clean Mo(110) surface, Cl atom (bonded to Ta) of intact adsorbed TaCl5, 0.89 nm⁻² coverage; RPBE ΔSCF on r2SCAN+rVV10 geometries (remark: not checked against measurements; at best metastable, as a reacted form is lower; a charge-transfer final state, so the main line may lie higher); ΔEB(Cl 2p3/2) + Φ(adsorbate-free surface), relative to the average over 5 Cl bonded to Ta in gaseous TaCl5: -3.87 eV
SiO2(101) (α-cristobalite, single SiOH: 4.9 nm⁻²), Cl atom (in Cl3V; bonded to V) of the adsorbed product of the step O-H* + VCl4 → O-VCl3* + HCl, 0.61 nm⁻² coverage; PBEsol ΔSCF on r2SCAN+rVV10 geometries (remark: not checked against measurements; the product may have lower forms); Cl 2p3/2 core-level shift (CLS) from the line of Cl bound to H in gas-phase HCl: -3.19 eV
bare diamond(100), with symmetric dimers (2×1), Cl atom (bonded to C of the surface) of reacted BCl3 (split into BCl2 (on C) and Cl (on C)), 0.99 nm⁻² coverage; PBEsol ΔSCF on r2SCAN+rVV10 geometries (remark: not checked against measurements; other products may be lower); Cl 2p3/2 core-level shift (CLS) from the line of Cl bound to B in gas-phase BCl3: -1.71 eV
OH-terminated amorphous HfO2 (6.7 OH nm⁻²), Cl atom (bonded to Nb; Cl-Nb 2.32 Å; one of 3 alike) of intact adsorbed NbCl5, 0.84 nm⁻² coverage; PBEsol ΔSCF on r2SCAN+rVV10 geometries (remark: not checked against measurements; one small patch, and a learned potential made the glass; a bond of the surface opens); Cl 2p3/2 BE shift from the 5-atom average of Cl bonded to Nb in gas-phase NbCl5: -3.08 eV
clean Pt(111) surface, Cl atom (in Cl3Ti; bonded to Ti) of the adsorbed product of the step TiCl4 → TiCl3* + Cl*, 0.94 nm⁻² coverage; PBEsol ΔSCF on r2SCAN+rVV10 geometries (remark: not checked against measurements; the program warned about the relaxation's electronic state; the product may have lower forms); Cl 2p3/2 binding energy shift relative to Cl bonded to Ti in gas-phase TiCl4 (work function of the adsorbate-free surface added): -2.18 eV
clean Pd(111) surface, Cl atom (bonded to 3 Pd of the surface; one of 2 alike) of reacted Cl2 (split into 2 × Cl (on Pd)), 0.95 nm⁻² coverage; r2SCAN ΔSCF on r2SCAN+rVV10 geometries (remark: not checked against measurements; other products may be lower); Cl 2p3/2 XPS BE shift (ref. Cl bonded to Cl in Cl2 gas, adsorbate-free surface WF added): -4.63 eV; initial-state part of the Cl 2p3/2 XPS chemical shift relative to chlorine bonded to one neighboring chlorine in Cl2 vapor (work function of the surface before adsorption added): -0.55 eV; final-state part of ΔBE(Cl 2p3/2) vs. Cl bonded to Cl in Cl2(g) (work function Φ of the adsorbate-free surface added): -4.08 eV
AlN(0001) slab with three F adatoms per four first-layer Al atoms, Cl atom (bonded to B) of intact adsorbed BCl3, 1.00 nm⁻² coverage; r2SCAN ΔSCF on r2SCAN+rVV10 geometries (remark: not checked against measurements; the slab has an unscreened polarization field; a bond of the surface opens); Cl 2p3/2 core-level shift (CLS) from the line of Cl bound to B in gas-phase BCl3: -0.97 eV; initial-state contribution to the Cl 2p3/2 core-level shift relative to Cl bonded to B in gas-phase BCl3: -0.02 eV; final-state contribution to the Cl 2p3/2 core-level shift relative to Cl bonded to B in gas-phase BCl3: -0.95 eV
hydroxylated wz-ZnO(0001) (5.6 μ-OH nm⁻²), Cl atom (bonded to 2 Zn of the surface) of reacted TaCl5 (split into Cl4Ta (on O and Zn) and Cl (on Zn)), 0.92 nm⁻² coverage; r2SCAN ΔSCF on r2SCAN+rVV10 geometries (remark: not checked against measurements; the slab has an unscreened polarization field; other products may be lower); Cl 2p3/2 BE shift from the 5-atom average of Cl bonded to Ta in gas-phase TaCl5: -4.50 eV; Cl 2p3/2 CLS, initial-state component, relative to Cl bonded to Ta in TaCl5(g), 5-atom mean: -3.28 eV; chlorine 2p3/2 shift, final-state (screening) part, relative to Cl bonded to Ta in gaseous TaCl5, averaged over 5 such atoms: -1.22 eV
bare, unpassivated (110) GaAs, Cl atom (in Cl2HSi; bonded to Si; one of 2 alike) of reacted SiHCl3 (split into Cl2HSi (on As) and Cl (on Ga)), 0.74 nm⁻² coverage; r2SCAN ΔSCF on r2SCAN+rVV10 geometries (remark: not checked against measurements; other products may be lower); Cl 2p3/2 core-level shift (CLS) from the line of Cl bound to Si in gas-phase SiHCl3: -1.70 eV; initial-state contribution to the Cl 2p3/2 core-level shift relative to Cl bonded to Si in gas-phase SiHCl3: 0.03 eV; final-state contribution to the Cl 2p3/2 core-level shift relative to Cl bonded to Si in gas-phase SiHCl3: -1.73 eV
bare TiO2 anatase (101) surface, Cl atom (bonded to Cl) of intact adsorbed Cl2, 0.86 nm⁻² coverage; HSE06 ΔSCF on r2SCAN+rVV10 geometries (remark: not checked against measurements; less sure, as electrons probably drifted into a level that the hole pulls down); Cl 2p3/2 core-level shift with respect to Cl bound to another Cl in gaseous Cl2: -1.16 eV
OH-terminated amorphous InGaZnO4 (6.9 OH nm⁻²), Cl atom (in Cl2Zr; bonded to Zr) of the adsorbed product of the step O-H* + O-ZrCl3* → (O)2ZrCl2* + HCl (earlier: ZrCl4 binds at O-H and loses Cl as HCl), 0.86 nm⁻² coverage; r2SCAN ΔSCF on r2SCAN+rVV10 geometries (remark: not checked against measurements; one small patch, and a learned potential made the glass; the surface is metastable, as it has a lower form; the product may have lower forms); Cl 2p3/2 core-level shift (CLS) from the line of Cl bound to Zr in gas-phase ZrCl4: -3.35 eV; initial-state contribution to the Cl 2p3/2 core-level shift relative to Cl bonded to Zr in gas-phase ZrCl4: -2.50 eV; final-state contribution to the Cl 2p3/2 core-level shift relative to Cl bonded to Zr in gas-phase ZrCl4: -0.85 eV
bare Ag(111), Cl atom (in Cl4Mo; bonded to Mo, and to 2 Ag of the surface) of the adsorbed product of the step MoCl5 → MoCl4* + Cl*, coverage 0.87 per nm²; PBEsol ΔSCF on r2SCAN+rVV10 geometries (remark: not checked against measurements; may be in another magnetic state; the product may have lower forms); Cl 2p3/2 binding energy shift relative to Cl bonded to H in gas-phase HCl (work function of the adsorbate-free surface added): -5.47 eV
bare Ta(110), Cl atom (in ClH2Si; bonded to Si) of the adsorbed product of the step SiH2Cl2 → SiH2Cl* + Cl*, coverage 0.81 per nm²; RPBE ΔSCF on r2SCAN+rVV10 geometries (remark: not checked against measurements; the product may have lower forms); Cl 2p3/2 binding energy shift relative to Cl bonded to Si in gas-phase SiH2Cl2 (work function of the adsorbate-free surface added): -2.54 eV
GaN(10-10), with one F on each top Ga and one H on each top N, Cl atom (in Cl4Hf; bonded to Hf; accepting an H bond from N; one of 3 alike) of reacted HfCl4 (turned into Cl4FHf (with F from the slab, on F and Ga)), 1.01 nm⁻² coverage; r2SCAN ΔSCF on r2SCAN+rVV10 geometries (remark: not checked against measurements; other products may be lower); Cl 2p3/2 core-level shift (CLS) from the line of Cl bound to Hf in gas-phase HfCl4: -1.87 eV; initial-state contribution to the Cl 2p3/2 core-level shift relative to Cl bonded to Hf in gas-phase HfCl4: -0.77 eV; final-state contribution to the Cl 2p3/2 core-level shift relative to Cl bonded to Hf in gas-phase HfCl4: -1.10 eV
clean α-Al2O3(0001), Cl atom (bonded to Ta; Cl-Ta 2.44 Å) of intact adsorbed TaCl5, 0.73 nm⁻² coverage; PBEsol ΔSCF on r2SCAN+rVV10 geometries (remark: not checked against measurements); Cl 2p3/2 BE shift from the 5-atom average of Cl bonded to Ta in gas-phase TaCl5: -3.02 eV
clean W(110) surface, Cl atom (in BCl2; bonded to B, and to 2 W of the surface) of the adsorbed product of the step BCl3 → BCl2* + Cl*, 0.88 nm⁻² coverage; r2SCAN ΔSCF on r2SCAN+rVV10 geometries (remark: not checked against measurements; the product may have lower forms); Cl 2p3/2 binding energy shift relative to Cl bonded to B in gas-phase BCl3 (work function of the adsorbate-free surface added): -2.03 eV; Cl 2p3/2 BE shift, initial-state part (adsorbate-free surface WF added, reference: Cl bonded to B in gas-phase BCl3): 1.42 eV; Cl 2p3/2 BE shift due to final-state effects, referenced to Cl bound to B in BCl3 vapor (WF of the adsorbate-free surface added to the BE): -3.45 eV